At the DFT (r2SCAN) level, Lu$_3$Co$_2$Cd in P4/mmm, no. 123 shows a density of 10.52 g/cm³, an energy above competing phases of 2 meV/atom, a cohesive energy of 4.19 eV/atom and a states at Fermi level of 0.48 per eV per atom.
According to HSE06+D3, Sr$_3$Bi$_2$Se$_6$ in R-3m, no. 166 has a calculated band gap of 1.15 eV.
According to HSE06 with spin-orbit coupling, LiScSe$_2$ in R-3m, no. 166 has an excess of the least direct gap over the band gap by HSE06 with spin-orbit coupling of 0.99 eV and a narrowing of HSE06's band gap by spin-orbit coupling of 0.16 eV.
At the DFT (r2SCAN) level, β-Y$_5$Mg$_{24}$ shows a volume of 24.6 Å³ per atom.
At the DFT (r2SCAN) level, a neutral Ga vacancy in In$_2$Ga$_4$O$_9$ in C2/m, no. 12 (Ga-rich) shows a defect formation energy of 9.32 eV.
At the r2SCAN+D4 level, Bi$_3$SbSe$_6$ in P2$_1$/m, no. 11 shows a volume of 29.5 Å³ per atom.
At the DFT (r2SCAN) level, the (110) surface plane of HgIn$_4$Se$_3$ in Pmn2$_1$, no. 31 shows a surface energy of 0.30 J/m².
According to DFT (r2SCAN), orthorhombic CaVO$_3$ has a largest atomic moment of 0.81 μB and a magnetisation of 0.22 T.
At the DFT (r2SCAN) level, an interstitial Ni atom in Hg$_2$SnSiP$_4$ in I-4, no. 82 shows a binding energy of one added Ni atom of -0.88 eV, a volume that one added Ni atom takes up of 8.1 Å³ and a change of the cell's net moment with one Ni atom added of 0.00 μB.
According to DFT (r2SCAN), Ba$_3$P$_6$O$_6$N$_8$ in P-3, no. 147 has a density of 4.43 g/cm³, an energy above competing phases of -69 meV/atom and a cohesive energy of 5.35 eV/atom.
According to DFT (r2SCAN), La$_2$SbO in P4/nmm, no. 129 has a bulk modulus of 75 GPa.
According to hybrid DFT (HSE06), HfZr$_2$N$_4$ in Pnma, no. 62 has a calculated band gap of 0.57 eV.
According to r2SCAN+rVV10, anti-Th3P4-type La$_4$Sb$_3$ has an energy of the cheapest swap of two unlike atoms of 4.76 eV.
According to DFT (r2SCAN), Gd3Ni6In2 in Im-3m has a shear modulus of 46 GPa and a Young's modulus of 118 GPa.
According to DFT (r2SCAN), LiSbTeO$_6$ in P-31c, no. 163 has a net moment of 0.00 μB per atom.
At the DFT (r2SCAN) level, a dilute Au solute in Mo24AuSi7 in Im-3 shows a heat of solution of the dopant of 0.62 eV, a heat of solution of the dopant at saturation of 0.62 eV, a change of volume by one atom of the dopant of 5.4 Å³ and a binding energy of the dopant with a vacancy of 0.06 eV.
At the r2SCAN+rVV10 level, LiWO3 in R3c (remark: with most of the surface rearranged) shows an elongation of the equilibrium shape of 1.02, a flatness of the equilibrium shape of 1, a share of the equilibrium shape on its main form of face of 25 %, a mean surface energy of the equilibrium shape of 1.48 J/m², a formation energy of a 5 nm particle of -2.194 eV per atom and a sphericity of the equilibrium shape of 0.97.
At the DFT (r2SCAN) level, Cu$_2$AlSe$_3$ in Cc, no. 9 shows an energy of formation of -0.57 eV per atom.
At the HSE06, as a correction to r2SCAN level, the (001) surface plane of Zr$_3$SiO$_8$ in I-42m, no. 121 (remark: about 0.4 eV less on a face of like energy) shows an electron affinity by HSE06 of 3.04 eV and an ionisation energy by HSE06 of 8.70 eV.
At the r2SCAN+U, with faces that a learned potential relaxed and DFT didn't level, hausmannite (Mn$_3$O$_4$) shows a formation energy of a 5 nm particle, from slabs that a learned potential relaxed and DFT didn't of -1.945 eV per atom.
According to DD-RSH-CAM with spin-orbit coupling, chalcopyrite CuGaSe$_2$ has a calculated band gap of 1.79 eV. In experiments on it, the band gap is 1.7 eV (chalcopyrite, 298 K).
According to DFT (r2SCAN), CoAl$_2$O$_4$ spinel has a net moment of 0.00 μB per atom.
At the the study of a defect (r2SCAN, against HSE06's band edges, with one trapped carrier's self-interaction removed) level, Ag incorporated on the Zn sublattice in Cd$_2$ZnS$_3$ in Imm2, no. 44 shows a defect's formation energy in mid-gap, under the growth that favours it of 0.56 eV.
At the hybrid DFT (HSE06) level, CoMn2O4 in I41/amd shows a calculated band gap of 1.74 eV.
According to RPBE, the (11-21) surface plane of Hf$_6$PtAl$_2$ in P-62m, no. 189 has an adsorption energy of H by RPBE of -1.038 eV.
According to r2SCAN+rVV10, the (310) surface plane of Pt$_2$CdSb in Fm-3m, no. 225 has a surface energy of 0.76 J/m².
According to HSE06 with spin-orbit coupling, Hf$_7$TiSn$_8$O$_{32}$ in Fmmm, no. 69 has a share of Rashba's pattern in the conduction edge's spins in HSE06 of 0.00 %, a valley splitting of the valence edge in HSE06 of 0.000 meV and an excess of the least direct gap over the band gap with spin-orbit coupling in HSE06 of 0.00 eV.
According to DFT (r2SCAN), Mo2C in Pbcn has an energy of formation of -0.13 eV per atom. When it is measured, the formation enthalpy is -52.3 kJ/mol (orthorhombic, 298 K).
According to DFT (r2SCAN), the (101) surface plane of PrTi$_6$As$_7$O$_{24}$ in P1, no. 1 has a surface energy of 0.82 J/m².
At the DFT (r2SCAN) level, Ag$_2$MgO$_4$ in I4$_1$/a, no. 88 shows a density of 6.34 g/cm³, an energy above competing phases of 89 meV/atom and a cohesive energy of 3.53 eV/atom.
At the DFT (r2SCAN) level, Ag$_3$InGa$_2$Se$_6$ in I-4, no. 82 shows a net moment of 0.00 μB per atom.
At the r2SCAN+rVV10 level, HgBiAs in P3m1, no. 156 shows a net moment of 0.00 μB per atom.